Relaxed structures from a DFT study of these cases:
- an O vacancy with added 2 H near the interface of monoclinic HfO2(001) on amorphous SiO2
- an O vacancy near the interface of monoclinic HfO2(001) on amorphous SiO2

They can include metastable forms and reference structures, such as a clean host or a free molecule. Learned potentials proposed many of the starting structures, and made any amorphous part.

A periodic cell (H2Hf50O177Si39, charge +2), relaxed in r2SCAN:
268
Lattice="11.4649 0 0 0.1224 11.5557 0 0 0 26.6217" pbc="T T T"
O 0.524 4.088 0.036
O 10.468 1.849 0.091
O 2.872 8.655 0.079
O 7.936 8.85 0.114
O 3.423 11.326 0.085
O 1.174 6.744 0.208
O 6.101 4.163 0.268
O 2.758 2.298 0.497
O 9.647 5.296 0.538
O 0.577 9.316 0.496
O 7.434 0.271 0.614
Hf 5.664 11.411 0.643
O 5.459 7.024 0.729
Hf 3.543 6.791 0.899
Hf 9.991 9.017 0.944
Hf 0.758 2.245 1.197
Hf 7.725 4.519 1.17
Hf 4.67 3.201 1.329
Hf 9.113 0.793 1.374
Hf 2.386 10.112 1.53
Hf 0.122 5.589 1.562
O 3.584 4.923 1.746
Hf 6.812 8.005 1.653
O 1.164 0.323 1.775
O 8.273 2.713 1.772
O 5.867 9.754 1.908
O 10.612 7.359 2.002
O 5.455 1.484 2.343
O 7.732 6.171 2.445
O 10.104 10.693 2.401
O 0.891 3.782 2.535
O 3.274 8.376 2.56
O 10.789 1.754 2.737
O 8.6 8.67 2.728
O 6.265 4.072 2.782
O 1.647 6.282 2.834
O 3.847 10.98 2.775
O 3.52 2.867 3.206
O 10.31 5.126 3.242
O 8.11 0.563 3.284
O 1.22 9.749 3.267
O 5.863 7.584 3.477
Hf 0.208 0.022 3.646
Hf 7.114 2.334 3.596
Hf 2.607 4.631 3.68
Hf 9.488 6.965 3.697
Hf 4.819 9.36 3.72
Hf 3.978 1.083 3.998
Hf 8.669 10.288 4.035
Hf 10.847 3.358 4.142
Hf 6.301 5.69 4.112
Hf 1.757 7.948 4.099
O 1.944 0.796 4.394
O 8.821 3.029 4.493
O 4.311 5.406 4.506
O 6.658 10.008 4.522
O 11.201 7.584 4.557
O 5.905 1.338 5.019
O 1.299 3.641 5.095
O 8.154 5.97 5.144
O 10.483 10.596 5.069
O 3.628 8.243 5.156
O 11.174 1.48 5.344
O 6.569 3.85 5.376
O 2.009 6.082 5.421
O 8.936 8.44 5.411
O 4.352 10.725 5.356
H 7.844 0.815 5.673
O 3.616 2.06 5.878
O 1.351 8.984 5.904
O 8.229 11.467 5.91
O 10.467 4.378 5.953
O 5.893 6.826 6.049
H 5.799 7.836 6.129
Hf 1.63 1.739 6.275
Hf 8.461 4.037 6.337
Hf 10.868 8.608 6.347
Hf 6.151 10.899 6.331
Hf 3.798 6.323 6.4
Hf 5.33 2.754 6.715
Hf 10.039 0.43 6.774
Hf 0.738 5.031 6.797
Hf 3.076 9.623 6.753
Hf 7.841 7.346 6.857
O 2.158 11.44 7.046
O 8.955 2.198 7.091
O 4.402 4.559 7.145
O 11.302 6.845 7.238
O 6.196 1.009 7.633
O 1.654 3.33 7.706
O 10.913 10.248 7.656
O 8.589 5.62 7.779
O 3.98 7.913 7.77
O 4.832 10.446 7.919
O 0.112 1.265 7.955
O 7.026 3.595 7.987
O 2.419 5.883 8.043
O 9.354 8.18 8.037
O 8.854 0.065 8.496
O 4.284 2.418 8.521
O 2.009 9.274 8.512
O 11.158 4.687 8.63
O 6.709 7.033 8.661
Hf 7.927 1.855 8.911
Hf 1.12 11.089 8.913
Hf 3.335 4.193 8.995
Hf 5.664 8.753 8.97
Hf 10.255 6.491 9.112
Hf 4.716 0.587 9.298
Hf 0.179 2.882 9.402
Hf 9.393 9.825 9.381
Hf 7.111 5.187 9.465
Hf 2.505 7.53 9.494
O 2.731 0.228 9.67
O 7.384 9.551 9.651
O 9.647 2.422 9.852
O 5.107 4.87 9.863
O 0.545 7.066 9.944
O 6.605 0.829 10.239
O 11.28 10.12 10.214
O 2.045 3.161 10.305
O 8.986 5.364 10.408
O 4.45 7.705 10.394
O 0.479 0.977 10.548
O 7.35 3.278 10.536
O 5.136 10.22 10.512
O 2.85 5.588 10.645
O 9.706 7.915 10.717
O 4.333 1.608 11.057
O 2.131 8.821 11.114
O 8.975 10.937 11.122
O 11.268 3.839 11.265
O 6.729 6.078 11.508
Hf 2.325 1.196 11.552
Hf 9.228 3.599 11.615
Hf 7.056 10.454 11.595
Hf 4.72 5.886 11.666
Hf 0.126 8.231 11.74
Hf 6.143 2.18 11.809
Hf 3.879 9.45 11.927
Hf 10.764 11.52 11.851
Hf 1.567 4.579 12.066
O 7.502 8.727 12.301
Hf 8.419 7.009 12.395
O 3.047 11.127 12.35
O 5.016 3.834 12.499
O 1.481 6.857 12.585
O 10.987 9.812 12.713
O 9.648 1.644 12.79
O 7.229 0.648 12.867
O 2.554 2.87 12.853
O 4.03 7.674 13.002
O 0.722 0.639 13.133
O 7.618 3.051 13.053
O 9.357 4.919 13.098
O 5.479 10.489 13.086
O 10.493 7.046 13.163
O 3.293 5.367 13.293
O 4.79 1.567 13.597
Si 4.009 3.073 13.567
Si 2.731 6.867 13.617
Si 8.262 1.682 13.661
O 0.474 4.758 13.665
Si 10.588 5.566 13.961
Si 5.05 0.021 14.258
O 1.61 9.813 14.258
O 8.085 6.942 14.351
Si 0.862 11.29 14.474
O 10.809 11.045 15.036
O 3.887 3.483 15.073
O 2.308 7.402 15.081
O 3.947 10.989 15.085
O 8.223 1.656 15.277
O 6.163 0.235 15.388
Si 1.603 8.796 15.544
O 8.955 9.146 15.501
O 10.406 5.386 15.553
O 1.564 0.42 15.702
Si 8.239 7.693 15.764
O 11.511 8.648 15.926
Si 10.345 9.795 15.985
Si 6.906 1.377 16.249
Si 2.926 11.114 16.322
O 6.018 2.735 16.415
O 6.776 7.859 16.398
Si 4.624 3.579 16.502
O 2.429 9.601 16.695
O 4.795 5.16 16.758
O 9.07 6.952 16.969
Si 10.274 5.882 17.093
O 3.56 2.973 17.541
O 10.219 10.348 17.477
O 3.455 0.324 17.568
O 0.193 6.577 17.56
O 7.211 0.781 17.714
O 4.588 7.709 17.651
Si 6.097 8.319 17.778
Si 4.228 6.144 17.925
O 6.331 9.906 17.853
O 2.651 5.976 18.121
O 10.014 4.731 18.243
Si 3.1 1.688 18.388
O 1.521 1.69 18.691
Si 7.039 11.073 18.723
Si 1.237 6.37 18.774
Si 10.072 10.586 19.058
O 5.02 5.654 19.246
O 6.683 7.698 19.173
O 10.753 0.371 19.444
O 8.477 10.679 19.376
O 1.382 7.724 19.626
O 3.99 1.723 19.716
Si 10.73 4.396 19.697
O 0.676 5.192 19.726
Si 0.395 1.471 19.842
O 10.771 9.369 19.874
O 5.948 11.359 19.878
O 11.03 2.841 19.966
Si 6.178 6.436 20.049
O 7.423 5.468 20.342
Si 0.747 8.924 20.474
O 1.828 10.143 20.455
Si 4.832 0.768 20.7
O 9.831 4.862 20.967
O 1.19 1.019 21.207
O 5.863 1.688 21.527
O 5.492 6.822 21.482
Si 8.357 5.005 21.575
Si 2.2 11.253 21.589
O 3.808 11.546 21.583
O 5.236 4.181 21.963
O 0.542 8.49 22.032
O 7.767 3.583 22.157
Si 6.264 2.991 22.36
Si 5.04 5.686 22.539
O 8.311 6.156 22.748
O 1.701 10.622 23.03
O 3.541 5.808 23.073
Si 0.74 9.336 23.39
O 6.054 2.488 23.903
O 5.978 5.801 23.862
Si 7.371 6.564 24.015
O 10.771 9.8 23.97
O 10.1 0.7 24.32
O 1.684 4.704 24.342
O 7.106 8.133 24.279
O 11.226 2.983 24.399
Si 3.205 5.17 24.525
O 8.262 10.402 24.497
O 3.509 1.419 24.566
O 1.328 8.396 24.577
O 10.675 5.492 24.75
Si 9.791 10.762 24.789
Si 4.787 2.424 24.871
O 4.097 3.874 24.947
Si 0.314 4.36 25.04
Si 11.068 1.612 25.184
Si 7.263 9.396 25.283
O 8.1 5.995 25.372
O 1.099 1.071 25.675
O 3.445 6.223 25.679
O 5.927 10.175 25.723
Si 9.663 6.201 25.776
Si 2.736 1.091 25.952
O 10.12 7.712 26.003
Si 1.374 8.222 26.169
O 5.189 1.815 26.35
O 9.952 10.777 26.42

A periodic cell (H2Hf50O177Si39, charge +1, net moment 1 μB), relaxed in r2SCAN:
268
Lattice="11.4649 0 0 0.1224 11.5557 0 0 0 26.6217" pbc="T T T"
O 0.517 4.079 0.031
O 10.464 1.841 0.091
O 2.86 8.644 0.065
O 7.931 8.84 0.127
O 3.422 11.324 0.068
O 1.162 6.729 0.185
O 6.133 4.174 0.312
O 2.76 2.297 0.503
O 9.634 5.292 0.531
O 0.568 9.308 0.485
O 7.429 0.274 0.607
O 5.446 7.075 0.722
Hf 5.659 11.418 0.697
Hf 3.542 6.782 0.902
Hf 9.981 9.012 0.956
Hf 0.758 2.242 1.197
Hf 7.747 4.491 1.241
Hf 9.104 0.787 1.387
Hf 4.702 3.195 1.377
Hf 2.368 10.11 1.503
Hf 0.125 5.578 1.558
O 3.602 4.913 1.739
Hf 6.814 7.999 1.69
O 1.161 0.317 1.751
O 8.292 2.682 1.815
O 10.629 7.353 1.992
O 5.916 9.779 1.978
O 5.459 1.45 2.365
O 10.125 10.698 2.4
O 0.901 3.775 2.528
O 7.73 6.175 2.463
O 3.265 8.368 2.538
O 10.797 1.753 2.732
O 8.622 8.673 2.729
O 3.834 10.977 2.731
O 6.289 4.024 2.833
O 1.657 6.275 2.807
O 3.537 2.862 3.224
O 10.311 5.108 3.219
O 8.087 0.519 3.284
O 1.236 9.745 3.256
O 5.833 7.564 3.48
Hf 0.228 0.023 3.639
Hf 7.131 2.295 3.689
Hf 2.599 4.618 3.679
Hf 9.492 6.956 3.684
Hf 4.739 9.335 3.691
Hf 3.978 1.058 4.023
Hf 10.847 3.351 4.149
Hf 1.728 7.932 4.103
Hf 8.75 10.309 4.078
Hf 6.3 5.685 4.177
O 1.94 0.802 4.388
O 8.843 3.025 4.518
O 4.308 5.382 4.475
O 11.203 7.559 4.557
O 6.696 9.806 4.565
O 5.862 1.335 5.036
O 10.562 10.549 5.031
O 1.292 3.631 5.091
O 8.227 5.931 5.122
O 3.612 8.228 5.127
O 11.141 1.462 5.33
H 6.726 9.125 5.329
O 4.403 10.72 5.29
O 6.602 3.804 5.404
O 2.029 6.068 5.394
O 8.94 8.392 5.373
O 3.588 2.049 5.904
O 1.351 8.95 5.911
O 8.273 11.252 5.93
O 10.481 4.385 5.963
O 5.962 6.612 6.062
Hf 1.583 1.734 6.281
Hf 3.88 6.365 6.336
Hf 8.476 4.035 6.363
Hf 10.863 8.607 6.351
Hf 6.277 10.996 6.428
Hf 9.902 0.404 6.713
Hf 5.3 2.773 6.713
Hf 7.767 7.319 6.74
Hf 3.12 9.651 6.706
Hf 0.764 5.05 6.787
O 2.103 11.425 6.993
O 8.967 2.218 7.129
O 4.385 4.575 7.14
O 11.299 6.847 7.238
O 10.868 10.255 7.634
O 6.196 1.108 7.683
O 1.657 3.354 7.704
O 8.528 5.66 7.824
O 4.05 7.936 7.761
O 0.1 1.283 7.945
O 4.654 10.571 7.894
O 7.04 3.615 8.023
O 2.436 5.932 8.02
O 9.311 8.162 8.035
H 5.683 6.677 8.27
O 8.83 0.073 8.525
O 4.281 2.473 8.542
O 2.028 9.292 8.483
O 11.151 4.696 8.627
O 6.523 7.023 8.614
Hf 7.932 1.857 8.925
Hf 5.685 9.011 8.878
Hf 1.107 11.105 8.866
Hf 3.328 4.233 8.975
Hf 10.26 6.507 9.097
Hf 4.724 0.635 9.298
Hf 0.177 2.883 9.379
Hf 9.373 9.817 9.357
Hf 7.174 5.108 9.516
Hf 2.528 7.57 9.454
O 2.712 0.281 9.642
O 5.132 4.949 9.828
O 7.429 9.369 9.814
O 9.649 2.436 9.88
O 0.559 7.091 9.918
O 11.261 10.124 10.179
O 6.625 0.851 10.274
O 2.04 3.192 10.294
O 9.019 5.352 10.432
O 4.451 7.786 10.393
O 0.472 0.988 10.537
O 5.165 10.299 10.491
O 7.354 3.303 10.567
O 2.87 5.614 10.631
O 9.721 7.896 10.735
O 4.333 1.638 11.067
O 2.122 8.854 11.096
O 8.975 10.951 11.122
O 11.286 3.839 11.283
Hf 2.321 1.217 11.526
O 6.757 6.13 11.502
Hf 9.266 3.593 11.646
Hf 4.736 5.957 11.626
Hf 7.091 10.426 11.636
Hf 0.138 8.239 11.714
Hf 6.148 2.168 11.831
Hf 10.768 11.524 11.823
Hf 3.876 9.468 11.879
Hf 1.585 4.599 12.042
O 3.048 11.148 12.321
Hf 8.447 7.026 12.424
O 5.04 3.86 12.479
O 7.596 8.771 12.466
O 1.496 6.874 12.564
O 11.014 9.824 12.693
O 9.662 1.64 12.807
O 2.566 2.896 12.838
O 7.241 0.638 12.9
O 4.03 7.726 12.999
O 0.719 0.652 13.128
O 7.635 3.046 13.07
O 9.395 4.916 13.124
O 5.47 10.501 13.08
O 10.515 7.062 13.186
O 3.326 5.402 13.27
Si 4.023 3.112 13.54
O 4.809 1.595 13.596
Si 2.742 6.891 13.597
Si 8.275 1.677 13.675
O 0.519 4.784 13.671
Si 10.627 5.579 13.97
Si 5.048 0.04 14.244
O 1.611 9.825 14.254
O 8.103 6.891 14.386
Si 0.847 11.294 14.458
O 10.793 11.036 15.021
O 3.895 3.504 15.055
O 2.31 7.409 15.068
O 3.926 11.041 15.065
O 8.226 1.652 15.294
O 6.149 0.237 15.394
Si 1.613 8.805 15.533
O 8.961 9.121 15.518
O 10.449 5.397 15.567
O 1.529 0.418 15.71
Si 8.244 7.669 15.779
O 11.524 8.656 15.936
Si 10.348 9.791 15.98
Si 6.899 1.377 16.249
Si 2.911 11.13 16.308
O 6.014 2.738 16.418
O 6.779 7.853 16.409
Si 4.621 3.584 16.487
O 2.448 9.606 16.681
O 4.793 5.165 16.755
O 9.065 6.931 16.994
Si 10.286 5.881 17.103
O 3.554 2.978 17.526
O 10.219 10.362 17.468
O 3.439 0.331 17.562
O 0.186 6.597 17.592
O 7.202 0.783 17.718
O 4.585 7.71 17.655
Si 6.096 8.317 17.782
Si 4.224 6.145 17.921
O 6.33 9.904 17.861
O 2.647 5.977 18.123
O 10.032 4.719 18.246
Si 3.099 1.696 18.381
O 1.522 1.708 18.699
Si 7.039 11.075 18.726
Si 1.241 6.375 18.79
Si 10.076 10.592 19.049
O 5.014 5.649 19.242
O 6.676 7.697 19.18
O 10.758 0.375 19.444
O 8.481 10.684 19.373
O 1.399 7.725 19.646
O 3.998 1.728 19.705
Si 10.733 4.398 19.707
O 0.681 5.193 19.742
Si 0.397 1.477 19.848
O 10.78 9.371 19.855
O 5.952 11.363 19.885
O 11.03 2.844 19.984
Si 6.169 6.431 20.048
O 7.413 5.458 20.333
Si 0.75 8.931 20.475
O 1.829 10.151 20.456
Si 4.834 0.777 20.701
O 9.824 4.872 20.966
O 1.191 1.024 21.211
O 5.864 1.697 21.528
O 5.479 6.818 21.476
O 3.685 0.001 21.58
Si 8.348 5.015 21.573
Si 2.199 11.257 21.595
O 5.234 4.182 21.97
O 0.528 8.503 22.029
O 7.765 3.594 22.164
Si 6.264 2.996 22.374
Si 5.033 5.687 22.544
O 8.294 6.186 22.723
O 1.696 10.624 23.029
O 3.533 5.805 23.073
Si 0.725 9.343 23.393
O 6.062 2.485 23.912
O 5.978 5.815 23.856
Si 7.368 6.588 24.007
O 10.754 9.807 23.962
O 10.091 0.697 24.324
O 1.688 4.679 24.342
O 7.086 8.151 24.281
O 11.209 2.982 24.395
Si 3.204 5.165 24.529
O 8.245 10.404 24.514
O 3.522 1.43 24.575
O 1.314 8.394 24.568
O 10.682 5.496 24.749
Si 9.777 10.761 24.799
Si 4.8 2.43 24.894
O 4.119 3.884 24.94
Si 0.31 4.355 25.04
Si 11.061 1.611 25.187
O 8.109 6.009 25.339
Si 7.246 9.399 25.312
O 1.101 1.079 25.659
O 3.44 6.223 25.674
Si 9.66 6.202 25.775
O 5.913 10.17 25.767
Si 2.738 1.098 25.956
O 10.117 7.714 26.001
Si 1.361 8.21 26.162
O 5.199 1.829 26.373
O 9.949 10.77 26.424

A periodic cell (H2Hf50O177Si39, charge +1, net moment 1 μB), relaxed in r2SCAN:
268
Lattice="11.4649 0 0 0.1224 11.5557 0 0 0 26.6217" pbc="T T T"
O 0.512 4.086 0.037
O 10.467 1.845 0.09
O 2.854 8.645 0.071
O 7.925 8.848 0.125
O 3.422 11.324 0.068
O 1.157 6.734 0.191
O 6.124 4.173 0.302
O 2.759 2.297 0.503
O 9.634 5.297 0.54
O 0.563 9.313 0.484
O 7.433 0.269 0.61
Hf 5.66 11.423 0.687
O 5.415 7.05 0.79
Hf 3.502 6.772 0.927
Hf 9.98 9.016 0.962
Hf 0.758 2.25 1.199
Hf 7.737 4.496 1.232
Hf 9.106 0.795 1.385
Hf 4.701 3.195 1.377
Hf 2.364 10.114 1.502
Hf 0.114 5.585 1.571
O 1.163 0.322 1.748
O 3.584 4.897 1.738
Hf 6.806 8.011 1.678
O 8.292 2.688 1.803
O 10.62 7.362 2.002
O 5.877 9.774 1.952
O 5.459 1.448 2.359
O 10.133 10.703 2.398
O 0.901 3.782 2.533
O 7.723 6.184 2.453
O 3.262 8.369 2.547
O 10.802 1.756 2.731
O 8.609 8.687 2.741
O 3.817 10.985 2.741
O 6.289 4.028 2.821
O 1.665 6.282 2.807
O 3.546 2.866 3.234
O 10.31 5.118 3.225
O 8.099 0.529 3.283
O 1.235 9.743 3.256
O 5.901 7.622 3.53
Hf 0.241 0.029 3.638
Hf 7.132 2.301 3.686
Hf 2.609 4.622 3.688
Hf 9.475 6.96 3.703
Hf 4.707 9.349 3.691
Hf 3.991 1.062 4.03
Hf 10.852 3.358 4.149
Hf 1.723 7.931 4.121
Hf 8.78 10.329 4.078
Hf 6.314 5.685 4.175
O 1.947 0.8 4.393
O 8.849 3.026 4.508
O 4.316 5.407 4.463
O 11.192 7.555 4.57
H 6.841 8.839 4.641
O 6.71 9.8 4.556
O 5.871 1.334 5.027
O 10.577 10.565 5.033
O 1.305 3.633 5.093
O 8.219 5.926 5.11
O 3.604 8.236 5.127
O 11.149 1.476 5.329
O 4.425 10.718 5.295
O 6.596 3.803 5.384
O 2.049 6.072 5.407
O 8.917 8.403 5.392
O 3.594 2.041 5.904
O 1.337 8.963 5.912
O 8.28 11.258 5.925
O 10.493 4.387 5.957
O 5.959 6.626 6.047
Hf 1.592 1.74 6.28
Hf 8.476 4.061 6.342
Hf 3.917 6.345 6.368
Hf 10.846 8.599 6.358
Hf 6.305 10.896 6.445
Hf 9.903 0.436 6.704
Hf 5.318 2.738 6.71
Hf 3.113 9.646 6.703
Hf 0.776 5.051 6.787
Hf 7.701 7.342 6.826
O 2.12 11.434 7.003
O 8.971 2.241 7.132
O 4.371 4.531 7.125
O 11.317 6.846 7.242
O 10.869 10.283 7.629
O 6.216 1.057 7.678
O 1.66 3.344 7.708
O 8.568 5.66 7.777
O 3.984 7.941 7.759
O 0.103 1.285 7.945
O 4.669 10.532 7.894
O 7.023 3.634 7.993
O 2.444 5.906 8.037
O 9.365 8.192 8.054
O 8.822 0.094 8.517
O 4.298 2.429 8.543
O 2.004 9.287 8.483
O 11.157 4.693 8.623
O 6.662 7.068 8.658
Hf 5.624 8.843 8.817
Hf 7.915 1.897 8.917
Hf 1.137 11.114 8.86
Hf 3.336 4.2 8.975
Hf 10.247 6.497 9.089
Hf 4.757 0.581 9.293
Hf 9.463 9.883 9.307
Hf 0.176 2.883 9.378
Hf 7.108 5.215 9.432
Hf 2.494 7.55 9.454
O 2.74 0.24 9.66
O 9.648 2.421 9.886
O 5.108 4.912 9.853
O 0.531 7.096 9.934
O 7.483 9.218 9.879
O 11.275 10.127 10.169
O 6.643 0.83 10.279
O 2.038 3.166 10.299
H 7.761 8.376 10.273
O 8.977 5.346 10.384
O 4.416 7.744 10.389
O 0.484 0.979 10.538
O 7.331 3.307 10.535
O 5.24 10.229 10.492
O 2.84 5.593 10.636
O 9.683 7.876 10.758
O 4.348 1.613 11.064
O 2.113 8.847 11.101
O 8.972 10.947 11.092
O 11.27 3.864 11.265
Hf 2.339 1.2 11.526
O 6.74 6.163 11.517
Hf 9.231 3.629 11.592
Hf 4.719 5.939 11.623
Hf 0.12 8.233 11.729
Hf 7.08 10.477 11.694
Hf 6.149 2.196 11.807
Hf 10.76 11.549 11.824
Hf 3.88 9.451 11.86
Hf 1.573 4.584 12.041
O 3.064 11.131 12.33
O 7.591 8.778 12.448
O 5.03 3.859 12.487
Hf 8.433 7.005 12.489
O 1.477 6.874 12.573
O 10.999 9.838 12.678
O 9.664 1.646 12.81
O 2.563 2.886 12.839
O 7.245 0.66 12.906
O 7.639 3.068 13.05
O 4.015 7.734 13.005
O 0.722 0.644 13.128
O 9.381 4.946 13.1
O 5.475 10.511 13.101
O 10.505 7.077 13.233
O 3.312 5.406 13.27
Si 4.017 3.107 13.547
O 4.802 1.599 13.605
Si 2.729 6.894 13.598
Si 8.281 1.708 13.671
O 0.504 4.775 13.674
Si 10.618 5.573 13.976
Si 5.035 0.053 14.26
O 1.596 9.817 14.258
O 8.073 6.897 14.43
Si 0.839 11.288 14.459
O 10.782 11.032 15.019
O 3.887 3.517 15.058
O 2.299 7.406 15.074
O 3.919 11.048 15.082
O 8.217 1.684 15.29
O 6.147 0.252 15.4
Si 1.604 8.802 15.541
O 8.954 9.124 15.545
O 10.411 5.371 15.569
O 1.514 0.413 15.715
Si 8.241 7.675 15.823
O 11.518 8.658 15.955
Si 10.345 9.797 15.994
Si 6.895 1.397 16.249
Si 2.898 11.132 16.319
O 6.006 2.755 16.419
Si 4.611 3.597 16.49
O 6.78 7.853 16.455
O 2.442 9.604 16.686
O 4.785 5.176 16.763
O 9.078 6.932 17.019
Si 10.286 5.863 17.107
O 3.546 2.984 17.526
O 10.223 10.38 17.477
O 3.419 0.335 17.576
O 0.204 6.562 17.568
O 7.202 0.804 17.717
O 4.576 7.724 17.676
Si 6.083 8.34 17.812
Si 4.229 6.155 17.936
O 6.317 9.928 17.863
O 2.655 5.975 18.151
O 10.029 4.715 18.261
Si 3.087 1.707 18.387
O 1.511 1.726 18.708
Si 7.033 11.097 18.725
Si 1.238 6.375 18.79
Si 10.069 10.609 19.057
O 5.032 5.662 19.249
O 6.661 7.737 19.216
O 8.474 10.7 19.372
O 10.749 0.393 19.454
O 1.375 7.741 19.623
O 3.988 1.741 19.71
Si 10.731 4.406 19.725
O 0.675 5.207 19.755
Si 0.393 1.488 19.862
O 10.768 9.389 19.869
O 5.948 11.383 19.885
O 11.03 2.855 20.012
Si 6.169 6.455 20.069
O 7.42 5.491 20.348
Si 0.741 8.939 20.473
O 1.825 10.156 20.454
Si 4.827 0.791 20.703
O 9.823 4.884 20.982
O 1.19 1.026 21.22
O 5.855 1.712 21.531
O 5.471 6.832 21.494
O 3.683 0.006 21.58
Si 8.347 5.029 21.587
Si 2.199 11.258 21.597
O 5.227 4.195 21.974
O 0.532 8.501 22.027
O 7.758 3.606 22.164
Si 6.257 3.009 22.377
Si 5.027 5.697 22.558
O 8.296 6.191 22.745
O 1.7 10.62 23.03
O 3.528 5.819 23.087
Si 0.727 9.34 23.392
O 6.058 2.498 23.915
O 5.975 5.815 23.868
Si 7.363 6.591 24.022
O 10.757 9.807 23.959
O 10.096 0.699 24.322
O 7.081 8.154 24.285
O 11.213 2.987 24.397
O 1.679 4.7 24.351
Si 3.197 5.175 24.542
O 8.251 10.406 24.506
O 3.52 1.432 24.574
O 1.313 8.391 24.569
O 10.668 5.496 24.753
Si 9.782 10.763 24.798
Si 4.794 2.436 24.894
O 4.106 3.887 24.94
Si 0.303 4.362 25.046
Si 11.065 1.614 25.186
Si 7.247 9.41 25.305
O 8.099 6.016 25.361
O 1.103 1.078 25.655
O 3.442 6.226 25.691
O 5.914 10.183 25.75
Si 9.655 6.207 25.784
Si 2.738 1.098 25.956
O 10.112 7.718 26.006
Si 1.357 8.213 26.164
O 5.196 1.831 26.37
O 9.949 10.771 26.422
